{"compound": "tetragonal Ti2Ag2Cu2InAl", "space_group": "P-4m2", "method": "PET-OMat-S (machine-learned potential)", "lowest zone-center optical phonon frequency (negative if imaginary) [1/cm]": 45.79}
{"compound": "rhombohedral CaBi2ZrO6", "space_group": "R-3", "method": "r²SCAN", "c33 [GPa]": 137.6, "c44 [GPa]": 47.78, "Poisson's ratio ν_H in the Hill approximation": 0.252, "polycrystalline longitudinal elastic wave velocity v_l [km/s]": 4.626, "speed of sound (shear waves, polycrystal) [km/s]": 2.665, "Debye temperature (elastic) [K]": 354.8}
{"compound": "monoclinic Pb4Sn2SeSTe4", "space_group": "Cm", "method": "HSE", "remark": "doubtful: it includes the strain energy of another functional's geometry", "alloy formation enthalpy from the P3m1 parent compounds Pb2SnSeTe2 and Pb2SnSTe2 [meV/atom]": 0.455}
{"compound": "tetragonal LaAgSi", "space_group": "I41md", "system": "in the LaZnSi lattice", "method": "MACE-MPA-0 (machine-learned potential)", "remark": "without LO-TO splitting", "ω_max(Γ) [1/cm]": 319}
{"compound": "monoclinic ordered Sr0.5Ca0.5O2", "space_group": "C2", "method": "WC", "directional harmonic mean hole mass ⟨1/m_h*⟩⁻¹ [m_e]": 1.484}
{"compound": "tetragonal K2SeI4", "space_group": "I4/mmm", "method": "SevenNet-0 (machine-learned potential)", "ΔE_f [eV per atom]": -0.99}
{"compound": "cubic ZrRhPdAl", "space_group": "F-43m", "method": "GGA-PBEsol", "lowest zone-center optical phonon frequency (negative if imaginary) [1/cm]": 95.46}
{"compound": "cubic inverse perovskite Sr3GeO", "method": "BEEF-vdW", "remark": "without LO-TO splitting", "ω_max(Γ) [1/cm]": 269}
{"compound": "orthorhombic RuIr3", "space_group": "Cmmm", "method": "HSE", "remark": "doubtful: it includes the strain energy of another functional's geometry", "E − E(I4/mmm) [meV/atom]": 6.71}
{"compound": "orthorhombic Sr2CdSi", "space_group": "Amm2", "method": "HSEsol", "remark": "without LO-TO splitting", "ω_max(Γ) [1/cm]": 234}
{"compound": "orthorhombic Sr2CoIrIn4", "space_group": "Amm2", "method": "PET-OMat-S (machine-learned potential)", "remark": "without LO-TO splitting", "ω_max(Γ) [1/cm]": 159}
{"compound": "tetragonal TaIr2In", "space_group": "I4/mmm", "method": "GGA-PBEsol", "lowest zone-center optical phonon frequency (negative if imaginary) [1/cm]": 86.10, "phonon resistivity ρ_ph perpendicular to c at T = 300 K [uOhm cm]": 66.11, "ρ_c (phonon-limited, 300 K) [uOhm cm]": 12.11, "λ_ep": 0.220, "electron MFP at 300 K [nm]": 12.10}
{"compound": "cubic Ba2Rh", "space_group": "Fm-3m", "method": "optPBE-vdW", "V/N [Å³/atom]": 36.1}
{"compound": "tetragonal K2BeO2", "space_group": "I4/mmm", "method": "DFT-LDA", "calculated E_g [eV]": 2.78}
{"compound": "hexagonal NiS", "method": "r²SCAN", "lowest zone-center optical phonon frequency (negative if imaginary) [1/cm]": 99.71}
{"compound": "AgAuBr2Cl2", "space_group": "P-1", "system": "-3% biaxial strain in the (001) plane", "method": "rev-vdW-DF2", "calculated E_g [eV]": 0.35}
{"compound": "beta-TeO3", "method": "G0W0+BSE", "index of refraction at 589 nm (excitons included)": 2.107}
{"compound": "monoclinic TaNb3BiN3", "space_group": "Cm", "method": "GGA-PBEsol", "B_0 [GPa]": 137}
{"compound": "triclinic KGaSnSeS3", "space_group": "P1", "method": "r²SCAN", "directional harmonic mean hole mass ⟨1/m_h*⟩⁻¹ [m_e]": 1.064}
{"compound": "rhombohedral Sc2PbTiO6", "space_group": "R3", "system": "+2.4% biaxial strain parallel to (0001)", "method": "r²SCAN", "unit cell dimension a [Å]": 5.567, "c lattice constant [Å]": 14.29, "D_calc [g/cm3]": 5.727, "average nearest-neighbor distance [Å]": 2.060, "min. Ti–1NN distance [Å]": 1.956, "longest center-to-vertex distance in the Ti coordination polyhedron [Å]": 2.068}
{"compound": "trigonal AuAlS2", "space_group": "P3m1", "method": "HSE", "V/N [Å³/atom]": 18.1}
{"compound": "tetragonal YFe2P2", "space_group": "I4/mmm", "method": "r2SCAN+rVV10", "D(E) averaged from about 0.2 eV below to about 0.2 eV above E_F [states/eV per atom]": 0.367}
{"compound": "tetragonal HfTiMoPt", "space_group": "I4/mmm", "method": "AM05", "ΔE_f [eV per atom]": -0.59}
{"compound": "BaAg2Si2", "space_group": "I4/mmm", "method": "optB88-vdW", "D(E) averaged from about 0.2 eV below to about 0.2 eV above E_F [states/eV per atom]": 0.374}
{"compound": "Ga4As3Bi", "space_group": "Amm2", "method": "GFN1-xTB (tight binding)", "remark": "without LO-TO splitting", "ω_max(Γ) [1/cm]": 206}
{"compound": "monoclinic WVN", "space_group": "P2/m", "method": "GGA-PBEsol", "D(E) averaged from about 0.2 eV below to about 0.2 eV above E_F [states/eV per atom]": 0.537, "G_H [GPa]": 112.3, "E_VRH [GPa]": 301.2, "direction-averaged Drude plasma frequency [eV]": 3.091, "(ρλ)_avg over directions [10⁻¹⁶ Ω m²]": 15.82, "Poisson's ratio ν_H in the Hill approximation": 0.340}
{"compound": "tetragonal InGa2P2As", "space_group": "I-4m2", "system": "+3.6% biaxial strain parallel to (001)", "method": "BEEF-vdW", "remark": "doubtful: the gap is so narrow that the bands may be crossed or inverted", "calculated E_g (direct) [eV]": 0.103}
{"compound": "Sc6Tl2InS3", "space_group": "C2/m", "method": "HSE", "V/N [Å³/atom]": 20.8}
{"compound": "orthorhombic Na2GeBr4", "space_group": "Cmmm", "method": "MS1", "ΔE_f [eV per atom]": -1.25}
{"compound": "hexagonal MoRuP", "space_group": "P-62m", "system": "in the ZrRuP lattice", "method": "r2SCAN+rVV10", "D(E) averaged from about 0.2 eV below to about 0.2 eV above E_F [states/eV per atom]": 0.936}
{"compound": "rhombohedral Al4AsBi3", "space_group": "R3m", "method": "r²SCAN", "D_calc [g/cm3]": 5.651, "average nearest-neighbor distance [Å]": 2.640, "unit cell dimension a [Å]": 4.378, "c lattice constant [Å]": 43.00, "mean Al-site bond distance (CN = 4) [Å]": 2.685}
{"compound": "tetragonal MgLi2SnSe4", "space_group": "I-4", "method": "PET-OMAD-S (machine-learned potential)", "ΔE_f [eV per atom]": -0.92}